First-principles data

crystal	space group	system	theory	IP [eV]
F4 Fr2 Mg1	I4/mmm	(100) surface, t_film = 8.4 Å	HSE06	7.20